crystal & functional & remark & result \\
\hline
reaction MoOCl4(g) + Si2Cl6(g) → MoO(SiCl3)Cl3(g) + SiCl4(g) & CCSD(T)//ωB97X-D3(BJ) & not checked against measurements & ΔH of reaction at 298 K -56.3 kJ mol⁻¹ \\
vapor-phase conversion of Nb(CH3)3Cl2 and AlCl3 into Nb(CH3)2Cl3 and Al(CH3)Cl2 by exchange of ligands & ωB97M-V//ωB97X-D3(BJ) & not checked against measurements & ΔH of reaction at 298 K -11.0 kJ mol⁻¹; ΔGr at 1 bar and 100 °C -16.8 kJ mol⁻¹; ΔGr at 1 bar and 200 °C -18.7 kJ mol⁻¹; ΔGr at 1 bar and 300 °C -20.7 kJ mol⁻¹; ΔGr at 1 bar and 400 °C -22.6 kJ mol⁻¹ \\